DFT results

C [Fd-3m], F on C's site, charge -1, 2 unpaired electrons
functional: r2SCAN
distance from F to C (the nearest C): 1.34 Å
stretching force constant between F and C (the nearest C): 25.7 eV/Å²
distance from F to C (the 2nd to 4th nearest C): 2.02 Å
stretching force constant between F and C (the 2nd to 4th nearest C): 8.2 eV/Å²